With r2SCAN+rVV10, we obtain for WTa3S7Se (Cm) a lattice parameter a of 5.722 Å, a lattice parameter b of 3.304 Å and a c of 24.79 Å.
With PBEsol, we obtain for a neutral P monovacancy (site 7 of 7) in Al3GaIn3P7 (Cm) (calculated in a cell of 42 atoms) (remark: doubtful: it relaxed to a cell whose proportions differ from the given one's by over 8%) a net spin magnetization integrated over the cell of 0.625 Bohr magnetons and a largest atomic spin magnetic moment of 0.040 Bohr magnetons.
Calculations on a (001) slab of MgNaRbO2 (roughly 9 angstroms thick, using the ordered phase's crystallographic axes) with HSEsol+SOC yield a CBM depth below vacuum of 1.35 eV.
Calculations on neutral Ni on the Al site (site 3 of 3) in Al8NiY2 (P4/mmm) (33-atom supercell, referenced to the pure elements) with BEEF-vdW (remark: doubtful: it includes the strain energy of another functional's geometry) yield a formation energy E_f of 0.18 eV.